MS0 predicts that Sc5SbP3Se (space group Cm) (remark: doubtful: it includes the strain energy of another functional's geometry) has an energy of mixing from Sc5Sb4Se and Sc5P4Se in the I4/m structure of 41.44 meV/atom.